Simulation summary

HSE predicts that SnSi₂P₃ in P1 (remark: doubtful: it includes the strain energy of another functional's geometry) has an enthalpy of mixing ΔH_mix from the R3m end members SnP and SiP of 21.27 meV atom⁻¹.